At the HSE06 level, manganese on the silicon site in 4H-SiC (4H polytype, charge +1, spin 1, on the hexagonal site of Si, about C3v symmetry, nucleus: C with 4 Si at 1.87 to 1.90 Å, 3.61 Å from the atom with the most spin, mean of 3 alike) (remark: may be spin-contaminated) shows an isotropic HFCC for ¹³C of 0.62 MHz, an axial component b of the carbon-13 hyperfine tensor (A∥ = a + 2b) of 0.56 MHz and a spin-up minus spin-down electron count in the atom's Voronoi cell of 0.000 electrons.